Relaxed structures from a DFT study of Be on Ga's site in GaSb (F-43m)

They can include metastable forms and reference structures, such as a clean host or a free molecule. Learned potentials proposed many of the starting structures, and made any amorphous part.

A periodic cell (BeGa127Sb128, charge -1), relaxed in HSE06:
256
Lattice="-12.2812 12.2812 12.2812 12.2812 -12.2812 12.2812 12.2812 12.2812 -12.2812" pbc="T T T"
Sb 10.745 10.745 -10.747
Sb 16.885 7.675 -7.675
Sb 7.676 10.745 -7.675
Ga 15.347 6.139 -6.141
Ga 12.279 9.207 -6.141
Ga 9.213 12.28 -6.137
Ga 6.141 15.355 -6.142
Sb 16.886 4.611 -4.6
Sb 7.675 7.671 -4.608
Sb 13.816 7.676 -4.603
Sb 4.604 10.745 -4.605
Sb 10.751 10.746 -4.599
Sb 7.676 13.817 -4.605
Ga 15.347 3.07 -3.072
Ga 6.135 6.127 -3.083
Ga 12.277 6.137 -3.074
Ga 9.21 9.207 -3.072
Ga 6.14 12.281 -3.07
Ga 3.069 15.355 -3.071
Sb 16.885 1.536 -1.536
Sb 7.675 4.602 -1.539
Sb 13.816 4.608 -1.535
Sb 4.605 7.669 -1.541
Sb 10.748 7.676 -1.534
Sb 1.53 10.746 -1.533
Sb 7.676 10.745 -1.535
Sb 4.604 13.817 -1.535
Ga 3.071 0.002 -0.004
Ga 21.495 0.002 -0.003
Ga -0.002 3.074 0
Ga 6.138 3.068 -0.004
Ga 12.279 3.07 -0.004
Ga 18.419 3.074 0.001
Ga 3.066 6.142 0
Ga 9.21 6.139 -0.004
Ga 15.35 6.148 0
Ga 6.138 9.207 -0.003
Ga 12.288 9.211 0
Ga 3.066 12.283 0.002
Ga 9.214 12.279 0.001
Ga 6.141 15.355 -0.003
Ga 3.069 18.423 -0.003
Sb 4.603 -1.537 1.534
Sb 10.745 -1.536 1.534
Sb 16.885 -1.536 1.534
Sb 1.534 1.536 1.534
Sb 7.676 1.536 1.534
Sb 13.815 1.536 1.534
Sb 19.957 1.536 1.534
Sb 4.604 4.605 1.534
Sb 10.751 4.611 1.535
Sb 16.887 4.612 1.536
Sb 1.53 7.678 1.535
Sb 7.676 7.675 1.534
Sb 13.835 7.695 1.541
Sb 4.603 10.745 1.534
Sb 10.752 10.747 1.536
Sb 1.527 13.814 1.537
Sb 7.676 13.817 1.534
Sb 4.603 16.887 1.535
Sb 1.528 19.95 1.535
Ga 9.213 -3.074 3.072
Ga 15.352 -3.074 3.072
Ga -0.001 0 3.07
Ga 6.14 0 3.071
Ga 12.28 0 3.07
Ga 18.421 0 3.07
Ga -3.073 3.074 3.072
Ga 3.066 3.074 3.072
Ga 9.213 3.073 3.069
Ga 15.352 3.074 3.068
Ga 6.14 6.14 3.07
Ga -0.014 6.153 3.075
Ga 12.293 6.153 3.066
Ga 3.066 9.212 3.072
Ga 9.214 9.212 3.068
Ga -0.017 12.281 3.07
Ga 6.14 12.281 3.07
Ga 3.065 15.35 3.068
Ga -0.014 18.409 3.066
Ga 3.066 21.488 3.069
Sb 1.534 -1.536 4.607
Sb 7.676 -1.537 4.607
Sb 13.815 -1.536 4.606
Sb -1.536 1.536 4.606
Sb 4.603 1.536 4.607
Sb 10.745 1.536 4.606
Sb 16.884 1.536 4.607
Sb 1.528 4.611 4.605
Sb 7.676 4.605 4.606
Sb 13.818 4.609 4.606
Sb -1.556 7.695 4.599
Sb 4.604 7.675 4.606
Sb 10.749 7.678 4.606
Sb 1.528 10.747 4.604
Sb 7.676 10.745 4.607
Sb -1.554 13.813 4.603
Sb 4.603 13.817 4.607
Sb 1.53 16.883 4.605
Sb -1.539 19.952 4.606
Ga 9.21 -6.14 6.144
Ga 6.138 -3.069 6.144
Ga 12.279 -3.07 6.144
Ga 18.419 -3.074 6.139
Ga 3.071 -0.002 6.144
Ga 9.209 0.002 6.144
Ga 15.347 0.002 6.144
Ga 0 3.07 6.144
Ga 6.142 3.069 6.144
Ga 12.282 3.074 6.141
Ga -3.071 6.149 6.141
Ga 3.07 6.139 6.144
Ga 9.214 6.142 6.141
Ga 15.359 6.152 6.132
Ga -0.009 9.21 6.141
Ga 6.141 9.207 6.144
Ga 12.291 9.219 6.132
Ga -3.117 12.251 6.094
Ga 3.065 12.279 6.139
Ga 9.214 12.283 6.139
Ga -0.012 15.342 6.132
Ga 6.138 15.354 6.144
Ga -3.08 18.41 6.132
Sb 10.748 -7.677 7.675
Sb 7.675 -4.603 7.68
Sb 13.816 -4.608 7.675
Sb 4.606 -1.534 7.682
Sb 10.743 -1.536 7.68
Sb 1.537 1.535 7.68
Sb 7.673 1.533 7.682
Sb 13.809 1.535 7.682
Sb -1.537 4.608 7.675
Sb 4.604 4.603 7.68
Sb 10.744 4.604 7.679
Sb 16.885 4.61 7.673
Sb -4.613 7.695 7.656
Sb 1.531 7.676 7.675
Sb 7.675 7.669 7.682
Sb 13.818 7.678 7.673
Sb 4.604 10.745 7.676
Sb 10.749 10.746 7.673
Sb -1.556 10.752 7.656
Sb -4.609 13.813 7.657
Sb 1.53 13.816 7.673
Sb 7.676 13.817 7.676
Sb -1.539 16.883 7.673
Ga 9.21 -9.208 9.212
Ga 6.135 -6.128 9.223
Ga 12.278 -6.138 9.214
Ga 3.069 -3.071 9.219
Ga 9.201 -3.062 9.222
Ga 15.347 -3.07 9.212
Ga 0.012 -0.005 9.224
Ga 6.14 0 9.227
Ga 12.267 0.004 9.224
Ga -3.068 3.07 9.212
Ga 3.078 3.062 9.222
Ga 9.21 3.07 9.219
Ga 0.002 6.137 9.214
Ga 6.144 6.128 9.224
Ga 12.283 6.144 9.208
Ga -6.137 6.153 9.198
Ga -3.071 9.211 9.203
Ga 3.07 9.207 9.212
Ga 9.214 9.211 9.21
Ga -6.142 12.281 9.195
Ga -0.014 12.276 9.198
Ga 6.14 12.281 9.211
Ga -3.08 15.342 9.2
Sb 7.675 -7.672 10.748
Sb 13.816 -7.677 10.743
Sb 10.742 -4.603 10.749
Sb -1.532 1.535 10.749
Sb -4.607 4.611 10.74
Sb 1.537 4.602 10.749
Sb 13.812 4.604 10.747
Sb -7.677 7.678 10.742
Sb -1.537 7.676 10.743
Sb 4.605 7.671 10.749
Sb 10.744 7.673 10.747
Sb -10.744 10.746 10.742
Sb -4.608 10.747 10.74
Sb 1.528 10.746 10.74
Sb 7.676 10.745 10.746
Sb -7.675 13.814 10.739
Sb -1.539 13.816 10.742
Sb 4.611 -4.586 10.765
Sb 1.554 -1.529 10.765
Sb 7.672 -1.533 10.764
Sb 4.607 1.532 10.764
Sb 10.726 1.528 10.765
Sb 7.669 4.586 10.765
Ga 9.201 -6.13 12.289
Ga 12.269 -3.062 12.289
Ga 6.11 -3.025 12.327
Ga 3.115 -0.03 12.327
Ga 9.164 0.029 12.327
Ga 6.17 3.024 12.327
Ga 0.01 3.062 12.29
Ga 12.272 3.07 12.281
Ga -3.068 6.139 12.281
Ga 3.078 6.129 12.29
Ga 9.21 6.132 12.281
Ga -6.14 9.212 12.278
Ga 0 9.207 12.281
Ga 6.142 9.207 12.283
Ga 12.281 9.211 12.278
Ga -3.073 12.279 12.277
Ga 3.066 12.279 12.278
Sb 10.742 -7.672 13.816
Sb 7.672 -4.588 13.818
Sb 10.727 -1.533 13.818
Sb 1.553 1.533 13.818
Sb -1.532 4.603 13.816
Sb 4.607 4.587 13.818
Sb 10.725 4.586 13.823
Sb -4.606 7.675 13.816
Sb 1.537 7.671 13.816
Sb 7.673 7.669 13.818
Sb 4.709 -1.431 13.92
Sb 7.57 1.43 13.92
Ga 3.115 -3.025 15.321
Ga 9.164 3.024 15.321
Ga 9.208 9.207 15.35
Ga 6.139 -6.125 15.351
Ga 9.164 -3.025 15.381
Ga 0.015 0 15.351
Be 6.139 -0.001 15.351
Ga 3.115 3.024 15.381
Ga -3.067 3.069 15.353
Ga -6.142 6.14 15.352
Ga 0.012 6.127 15.356
Ga 6.14 6.124 15.351
Sb 7.57 -1.431 16.782
Sb 4.709 1.43 16.782
Sb 7.673 -7.669 16.885
Sb 4.607 -4.588 16.884
Sb 1.552 -1.533 16.884
Sb -1.529 1.533 16.885
Sb -4.605 4.605 16.887
Sb 1.554 4.586 16.88
Sb 7.672 4.587 16.884
Sb -1.53 7.669 16.886
Sb 4.606 7.669 16.885
Ga 6.17 -3.025 18.376
Ga 3.115 0.03 18.376
Ga 6.11 3.024 18.376
Ga 0.008 3.07 18.422
Ga 3.07 6.132 18.422
Sb 4.607 -1.533 19.938
Sb 1.554 1.529 19.937
Sb 4.611 4.585 19.937
Ga 3.078 -3.062 21.481
Ga 0.012 0.004 21.479
Ga 3.069 3.07 21.484
Sb -1.53 1.535 23.021

A periodic cell (BeGa127Sb128, charge -1), relaxed in DD-r2SCAN (6.5% exact exchange):
256
Lattice="-12.2437 12.2437 12.2437 12.2437 -12.2437 12.2437 12.2437 12.2437 -12.2437" pbc="T T T"
Sb 10.713 10.712 -10.714
Sb 7.653 10.712 -7.651
Ga 15.3 6.12 -6.122
Ga 12.242 9.179 -6.122
Ga 9.185 12.242 -6.118
Ga 6.123 15.309 -6.123
Sb 16.834 4.597 -4.586
Sb 7.652 7.648 -4.594
Sb 13.774 7.653 -4.589
Sb 4.59 10.713 -4.591
Sb 10.718 10.714 -4.586
Sb 7.653 13.775 -4.591
Ga 15.3 3.061 -3.062
Ga 6.117 6.11 -3.073
Ga 12.24 6.119 -3.064
Ga 3.057 9.183 -3.059
Ga 9.182 9.179 -3.062
Ga 6.121 12.244 -3.061
Ga 3.061 15.308 -3.062
Sb 16.834 1.531 -1.531
Sb 1.531 4.591 -1.533
Sb 7.652 4.589 -1.535
Sb 13.774 4.594 -1.53
Sb 4.591 7.647 -1.536
Sb 10.715 7.653 -1.53
Sb 1.526 10.713 -1.528
Sb 7.653 10.713 -1.53
Sb 4.59 13.775 -1.53
Sb 1.527 16.834 -1.529
Ga 3.062 0.002 -0.004
Ga 21.429 0.002 -0.003
Ga -0.002 3.064 0
Ga 6.119 3.059 -0.004
Ga 12.242 3.061 -0.003
Ga 18.363 3.065 0.001
Ga 3.057 6.123 0
Ga 9.182 6.12 -0.003
Ga 15.304 6.129 0
Ga 6.12 9.18 -0.003
Ga 12.251 9.183 0
Ga 3.057 12.246 0.001
Ga 9.186 12.242 0.002
Ga 6.123 15.308 -0.003
Ga 3.06 18.367 -0.003
Ga 0.001 21.427 -0.003
Sb 4.59 -1.531 1.529
Sb 10.713 -1.531 1.53
Sb 16.834 -1.532 1.53
Sb 1.53 1.531 1.53
Sb 7.653 1.531 1.53
Sb 13.773 1.531 1.53
Sb 19.897 1.532 1.53
Sb 4.59 4.591 1.53
Sb 10.718 4.597 1.531
Sb 16.836 4.598 1.532
Sb 1.526 7.655 1.531
Sb 7.653 7.652 1.53
Sb 13.792 7.67 1.536
Sb 4.59 10.712 1.53
Sb 10.719 10.715 1.532
Sb 1.523 13.773 1.532
Sb 7.653 13.775 1.53
Sb 4.59 16.835 1.53
Sb 1.524 19.891 1.531
Ga 9.185 -3.064 3.063
Ga 15.306 -3.064 3.063
Ga -0.001 0 3.061
Ga 6.121 0 3.061
Ga 12.243 0 3.061
Ga 18.365 0 3.061
Ga -3.063 3.065 3.063
Ga 3.057 3.064 3.063
Ga 9.185 3.064 3.06
Ga 15.305 3.065 3.059
Ga -0.013 6.134 3.066
Ga 6.121 6.122 3.061
Ga 12.255 6.134 3.057
Ga 3.057 9.184 3.063
Ga 9.186 9.184 3.059
Ga -0.016 12.244 3.061
Ga 6.121 12.244 3.061
Ga 3.057 15.303 3.059
Ga -0.013 18.354 3.057
Ga 3.057 21.424 3.06
Sb 4.59 -4.592 4.592
Sb 1.53 -1.531 4.593
Sb 7.653 -1.531 4.593
Sb 13.774 -1.531 4.592
Sb -1.531 1.532 4.592
Sb 4.59 1.532 4.593
Sb 10.713 1.531 4.593
Sb 16.834 1.532 4.593
Sb 1.524 4.597 4.592
Sb 7.653 4.592 4.593
Sb 13.776 4.596 4.592
Sb -1.549 7.67 4.586
Sb 4.59 7.652 4.592
Sb 10.717 7.655 4.592
Sb 1.523 10.715 4.59
Sb 7.653 10.712 4.592
Sb -1.549 13.771 4.589
Sb 4.59 13.775 4.592
Sb 1.526 16.832 4.591
Sb -1.534 19.892 4.591
Ga 9.182 -6.12 6.125
Ga 6.119 -3.06 6.126
Ga 12.242 -3.061 6.125
Ga 18.363 -3.064 6.121
Ga 3.062 -0.002 6.126
Ga 9.181 0.002 6.126
Ga 15.301 0.002 6.125
Ga 0.001 3.061 6.126
Ga 6.123 3.06 6.126
Ga 12.245 3.064 6.122
Ga -3.061 6.13 6.122
Ga 3.061 6.12 6.126
Ga 9.186 6.123 6.122
Ga 15.313 6.133 6.114
Ga -0.008 9.183 6.122
Ga 6.123 9.18 6.125
Ga 12.254 9.191 6.113
Ga -3.105 12.213 6.079
Ga 3.057 12.242 6.121
Ga 9.186 12.246 6.121
Ga -0.012 15.296 6.113
Ga 6.12 15.308 6.125
Ga -3.07 18.354 6.113
Sb -4.598 7.671 7.634
Sb 13.776 7.655 7.65
Sb -1.549 10.719 7.634
Sb 10.717 10.713 7.65
Sb -4.594 13.771 7.634
Sb 1.526 13.774 7.65
Sb -1.534 16.832 7.649
Sb 10.715 -7.653 7.652
Sb 7.652 -4.589 7.657
Sb 13.775 -4.594 7.652
Sb 4.592 -1.529 7.659
Sb 10.71 -1.53 7.657
Sb 1.533 1.531 7.657
Sb 7.651 1.529 7.659
Sb 13.768 1.531 7.658
Sb -1.532 4.594 7.652
Sb 4.591 4.589 7.657
Sb 10.712 4.591 7.655
Sb 16.835 4.596 7.65
Sb 7.652 7.647 7.658
Sb 1.527 7.653 7.652
Sb 4.59 10.712 7.653
Sb 7.653 13.775 7.652
Ga 9.182 -9.179 9.184
Ga 6.117 -6.11 9.195
Ga 12.24 -6.119 9.186
Ga 3.06 -3.061 9.19
Ga 9.174 -3.052 9.194
Ga 0.011 -0.004 9.195
Ga 6.121 0 9.199
Ga 12.231 0.005 9.195
Ga -3.058 3.061 9.185
Ga 3.069 3.053 9.194
Ga 9.183 3.061 9.191
Ga -6.118 6.134 9.171
Ga 0.002 6.119 9.186
Ga 6.126 6.11 9.195
Ga 12.246 6.125 9.18
Ga -3.061 9.182 9.175
Ga 3.061 9.179 9.184
Ga 9.186 9.183 9.181
Ga -6.123 12.244 9.167
Ga -0.013 12.239 9.171
Ga 6.121 12.244 9.183
Ga -3.07 15.296 9.172
Sb 7.652 -7.648 10.716
Sb 4.596 -4.573 10.731
Sb 10.71 -4.589 10.716
Sb 1.548 -1.525 10.731
Sb 7.649 -1.528 10.731
Sb -1.527 1.531 10.716
Sb 4.593 1.528 10.731
Sb 10.695 1.525 10.732
Sb -4.592 4.597 10.708
Sb 1.533 4.589 10.716
Sb 7.646 4.573 10.732
Sb 4.591 7.648 10.716
Sb 10.712 7.65 10.714
Sb -7.653 7.655 10.709
Sb -1.532 7.653 10.711
Sb -10.711 10.713 10.709
Sb -4.593 10.714 10.707
Sb 1.524 10.713 10.708
Sb 7.653 10.712 10.713
Sb -7.651 13.773 10.707
Sb -1.534 13.774 10.709
Ga 12.235 3.061 12.244
Ga -3.058 6.121 12.244
Ga 9.182 6.114 12.244
Ga -6.12 9.184 12.24
Ga 0.001 9.179 12.244
Ga 6.123 9.179 12.245
Ga -3.063 12.242 12.24
Ga 3.057 12.242 12.241
Ga 9.174 -6.111 12.252
Ga 12.232 -3.052 12.252
Ga 6.091 -3.018 12.287
Ga 3.104 -0.03 12.287
Ga 9.139 0.03 12.287
Ga 6.151 3.018 12.287
Ga 0.011 3.053 12.252
Ga 3.069 6.111 12.252
Sb 10.71 -7.648 13.774
Sb 7.649 -4.573 13.776
Sb 10.695 -1.528 13.777
Sb 1.548 1.528 13.776
Sb -1.527 4.589 13.774
Sb 4.593 4.573 13.777
Sb 10.695 4.573 13.78
Sb 1.533 7.648 13.774
Sb 7.65 7.646 13.776
Sb -4.591 7.652 13.774
Sb 4.689 -1.432 13.873
Sb 7.553 1.432 13.873
Ga 6.121 -6.106 15.305
Ga 3.104 -3.018 15.275
Ga 9.139 -3.018 15.335
Ga 0.015 0 15.305
Be 6.121 0 15.305
Ga 3.104 3.017 15.334
Ga 9.139 3.018 15.275
Ga -3.058 3.06 15.307
Ga -6.122 6.122 15.305
Ga 0.012 6.11 15.309
Ga 6.121 6.106 15.305
Ga 9.181 9.179 15.303
Sb 7.553 -1.432 16.736
Sb 4.69 1.431 16.736
Sb 7.65 -7.646 16.834
Sb 4.593 -4.574 16.833
Sb 1.548 -1.528 16.833
Sb -1.524 1.529 16.834
Sb -4.591 4.592 16.836
Sb 1.548 4.573 16.829
Sb 7.649 4.573 16.833
Sb -1.525 7.647 16.835
Sb 4.592 7.646 16.834
Ga 6.151 -3.018 18.322
Ga 3.104 0.03 18.322
Ga 6.091 3.017 18.322
Ga 0.007 3.061 18.366
Ga 3.06 6.114 18.366
Sb 4.593 -1.528 19.878
Sb 1.548 1.525 19.878
Sb 4.597 4.573 19.878
Ga 3.069 -3.053 21.416
Ga 0.012 0.004 21.414
Ga 3.06 3.061 21.419
Sb -1.525 1.53 22.951

A periodic cell (BeGa127Sb128, charge -1), relaxed in r2SCAN:
256
Lattice="-12.2643 12.2643 12.2643 12.2643 -12.2643 12.2643 12.2643 12.2643 -12.2643" pbc="T T T"
Sb 10.731 10.73 -10.732
Sb 7.666 10.73 -7.664
Ga 15.326 6.131 -6.132
Ga 12.262 9.195 -6.132
Ga 9.201 12.263 -6.129
Ga 6.134 15.334 -6.133
Sb 16.863 4.605 -4.593
Sb 7.665 7.661 -4.602
Sb 13.798 7.666 -4.597
Sb 4.598 10.73 -4.599
Sb 10.737 10.731 -4.593
Sb 7.666 13.798 -4.599
Ga 15.326 3.066 -3.067
Ga 6.127 6.12 -3.078
Ga 12.261 6.129 -3.069
Ga 3.062 9.198 -3.065
Ga 9.198 9.195 -3.067
Ga 6.132 12.264 -3.066
Ga 3.066 15.334 -3.067
Sb 16.862 1.534 -1.533
Sb 1.533 4.599 -1.535
Sb 7.665 4.596 -1.537
Sb 13.798 4.602 -1.532
Sb 4.599 7.659 -1.539
Sb 10.733 7.666 -1.532
Sb 1.528 10.731 -1.53
Sb 7.666 10.73 -1.533
Sb 4.598 13.798 -1.533
Sb 1.53 16.863 -1.532
Ga 3.067 0.002 -0.004
Ga 21.465 0.002 -0.003
Ga -0.002 3.07 0
Ga 6.13 3.065 -0.004
Ga 12.262 3.066 -0.003
Ga 18.394 3.07 0.002
Ga 3.062 6.134 0
Ga 9.198 6.131 -0.003
Ga 15.33 6.14 0
Ga 6.13 9.195 -0.003
Ga 12.272 9.198 0
Ga 3.062 12.266 0.002
Ga 9.202 12.262 0.001
Ga 6.133 15.334 -0.003
Ga 3.066 18.398 -0.003
Ga 0.001 21.463 -0.003
Sb 4.598 -1.534 1.532
Sb 10.731 -1.534 1.532
Sb 16.862 -1.534 1.532
Sb 1.532 1.534 1.532
Sb 7.666 1.534 1.532
Sb 13.797 1.534 1.532
Sb 19.93 1.534 1.532
Sb 4.598 4.599 1.532
Sb 10.737 4.605 1.533
Sb 16.864 4.606 1.535
Sb 1.528 7.668 1.533
Sb 7.666 7.665 1.532
Sb 13.815 7.684 1.539
Sb 4.597 10.73 1.532
Sb 10.737 10.733 1.535
Sb 1.526 13.796 1.535
Sb 7.666 13.798 1.532
Sb 4.598 16.864 1.532
Sb 1.527 19.924 1.533
Ga 9.201 -3.069 3.068
Ga 15.331 -3.07 3.068
Ga 0 0 3.066
Ga 6.132 0 3.066
Ga 12.264 0 3.066
Ga 18.396 0 3.066
Ga -3.068 3.07 3.068
Ga 3.062 3.069 3.068
Ga 9.201 3.069 3.064
Ga 15.331 3.07 3.064
Ga -0.013 6.144 3.071
Ga 6.132 6.132 3.066
Ga 12.276 6.144 3.062
Ga 3.062 9.2 3.068
Ga 9.202 9.2 3.064
Ga -0.016 12.264 3.066
Ga 6.132 12.264 3.066
Ga 3.062 15.329 3.064
Ga -0.013 18.384 3.062
Ga 3.062 21.459 3.064
Sb 4.598 -4.599 4.6
Sb 1.532 -1.534 4.6
Sb 7.666 -1.534 4.6
Sb 13.797 -1.534 4.6
Sb -1.533 1.534 4.6
Sb 4.598 1.534 4.6
Sb 10.731 1.534 4.6
Sb 16.862 1.534 4.6
Sb 1.527 4.605 4.599
Sb 7.665 4.599 4.6
Sb 13.8 4.603 4.599
Sb -1.552 7.684 4.593
Sb 4.598 7.665 4.6
Sb 10.735 7.668 4.599
Sb 1.526 10.733 4.598
Sb 7.666 10.73 4.6
Sb -1.552 13.795 4.597
Sb 4.597 13.798 4.6
Sb 1.528 16.861 4.599
Sb -1.536 19.925 4.599
Ga 9.198 -6.131 6.136
Ga 6.13 -3.065 6.136
Ga 12.262 -3.066 6.136
Ga 18.394 -3.07 6.131
Ga 3.067 -0.002 6.136
Ga 9.196 0.002 6.136
Ga 15.327 0.002 6.136
Ga 0.001 3.066 6.136
Ga 6.134 3.065 6.136
Ga 12.265 3.07 6.132
Ga -3.066 6.14 6.132
Ga 3.066 6.131 6.136
Ga 9.201 6.134 6.132
Ga 15.338 6.143 6.124
Ga -0.008 9.198 6.133
Ga 6.133 9.195 6.136
Ga 12.275 9.207 6.124
Ga -3.11 12.234 6.089
Ga 3.062 12.262 6.131
Ga 9.202 12.266 6.131
Ga -0.012 15.322 6.124
Ga 6.13 15.334 6.136
Ga -3.075 18.386 6.124
Sb -4.605 7.684 7.647
Sb -1.552 10.737 7.647
Sb -4.602 13.795 7.647
Sb 10.733 -7.666 7.665
Sb 7.665 -4.596 7.67
Sb 13.797 -4.602 7.665
Sb 4.6 -1.532 7.672
Sb 10.728 -1.533 7.67
Sb 1.535 1.533 7.67
Sb 7.663 1.532 7.672
Sb 13.791 1.533 7.671
Sb -1.534 4.602 7.665
Sb 4.599 4.596 7.67
Sb 10.73 4.598 7.668
Sb 16.863 4.603 7.663
Sb 1.53 7.666 7.665
Sb 7.665 7.659 7.671
Sb 13.8 7.668 7.662
Sb 4.598 10.731 7.666
Sb 10.735 10.731 7.663
Sb 1.528 13.797 7.663
Sb 7.666 13.798 7.666
Sb -1.536 16.861 7.662
Ga 9.198 -9.195 9.2
Ga 6.127 -6.12 9.211
Ga 12.261 -6.129 9.202
Ga 3.065 -3.066 9.206
Ga 9.189 -3.058 9.209
Ga 0.012 -0.004 9.211
Ga 6.132 0 9.214
Ga 12.252 0.004 9.211
Ga -3.063 3.066 9.2
Ga 3.074 3.058 9.209
Ga 9.198 3.066 9.206
Ga -6.128 6.144 9.186
Ga 0.003 6.129 9.202
Ga 6.136 6.12 9.211
Ga 12.267 6.135 9.195
Ga -3.066 9.198 9.191
Ga 3.066 9.195 9.2
Ga 9.201 9.198 9.197
Ga -6.133 12.264 9.182
Ga -0.013 12.26 9.186
Ga 6.132 12.264 9.198
Ga -3.075 15.322 9.187
Sb 7.665 -7.661 10.734
Sb 4.604 -4.581 10.75
Sb 10.728 -4.596 10.734
Sb 1.551 -1.527 10.75
Sb 7.662 -1.531 10.75
Sb -1.529 1.533 10.734
Sb 4.601 1.531 10.75
Sb 10.712 1.527 10.75
Sb -4.6 4.605 10.726
Sb 1.535 4.596 10.734
Sb 7.659 4.581 10.75
Sb -7.666 7.668 10.727
Sb -1.534 7.666 10.729
Sb 4.599 7.661 10.734
Sb 10.73 7.663 10.732
Sb -10.729 10.731 10.727
Sb -4.601 10.733 10.725
Sb 1.527 10.731 10.726
Sb 7.666 10.73 10.731
Sb -7.664 13.796 10.725
Sb -1.536 13.797 10.727
Ga 9.189 -6.121 12.273
Ga 12.253 -3.058 12.273
Ga 6.102 -3.022 12.308
Ga 3.109 -0.03 12.308
Ga 9.154 0.03 12.308
Ga 6.162 3.022 12.308
Ga 0.011 3.058 12.273
Ga 12.256 3.066 12.264
Ga -3.063 6.131 12.265
Ga 3.074 6.121 12.273
Ga 9.198 6.124 12.264
Ga -6.131 9.2 12.261
Ga 0.001 9.195 12.265
Ga 6.134 9.195 12.266
Ga -3.068 12.262 12.261
Ga 3.062 12.263 12.261
Sb 10.728 -7.661 13.797
Sb 7.662 -4.581 13.8
Sb 10.712 -1.531 13.8
Sb 1.551 1.531 13.8
Sb -1.529 4.596 13.797
Sb 4.601 4.581 13.8
Sb 10.712 4.581 13.803
Sb -4.599 7.665 13.797
Sb 1.535 7.661 13.797
Sb 7.663 7.659 13.799
Sb 4.699 -1.433 13.897
Sb 7.565 1.433 13.898
Ga 6.132 -6.116 15.331
Ga 3.109 -3.023 15.3
Ga 0.015 0 15.331
Be 6.132 0 15.331
Ga 9.154 3.023 15.3
Ga -3.063 3.065 15.333
Ga -6.133 6.132 15.331
Ga 0.012 6.12 15.335
Ga 6.132 6.116 15.331
Ga 9.196 9.194 15.329
Ga 9.154 -3.022 15.361
Ga 3.109 3.022 15.361
Sb 7.565 -1.433 16.764
Sb 4.699 1.433 16.764
Sb 7.663 -7.659 16.862
Sb 4.601 -4.581 16.861
Sb 1.551 -1.531 16.861
Sb -1.527 1.532 16.862
Sb -4.599 4.599 16.864
Sb 1.551 4.581 16.858
Sb 7.662 4.581 16.861
Sb -1.528 7.659 16.864
Sb 4.6 7.659 16.862
Ga 6.162 -3.022 18.353
Ga 3.109 0.03 18.353
Ga 6.101 3.023 18.353
Ga 0.007 3.066 18.397
Ga 3.065 6.125 18.397
Sb 4.601 -1.531 19.911
Sb 1.551 1.527 19.911
Sb 4.604 4.581 19.911
Ga 3.074 -3.058 21.452
Ga 0.012 0.004 21.451
Ga 3.065 3.066 21.455
Sb -1.528 1.533 22.99
